Formula	System	Theory	Remark	Common logarithm of the net per-site reaction rate in s⁻¹ at 150 °C, competition from other reactions ignored	Common logarithm of the net per-site reaction rate in s⁻¹ at 250 °C, competition from other reactions ignored	Common logarithm of the net per-site reaction rate in s⁻¹ at 350 °C, competition from other reactions ignored	Common logarithm of the net per-site reaction rate in s⁻¹ at 450 °C, competition from other reactions ignored
methylated amorphous SiO2 (a model of SiOCH), with 2.8 Si-CH3 and 1.4 OH per nm²	reaction O-H* + butanal → O-(butanal·H)*, 1.45 nm² cell, gas at 10 Pa	transition-state theory on r2SCAN+rVV10	this method missed its lab check on sticking probabilities; one patch of a glass that a learned potential made; the product can fall back, so it assumes a further step that takes 1 s; the slab may have a lower form	-12.2	-10.1	-9.0	-9.6
a-Si3N4 slab terminated by NH2 (4.3 nm⁻²) and NH (4.3 nm⁻²)	reaction NH2* + benzotriazole → C6H4N3* + NH3, 1.16 nm² slab cell, gas phase at 10 Pa	transition-state theory on r2SCAN+rVV10	this method missed its lab check on sticking probabilities; its edge-sharing tetrahedra may be unusually reactive; one patch of a glass that a learned potential made; the saddle may be that of another motion; the slab has a lower form	-2.2	-1.8	-1.6	-1.3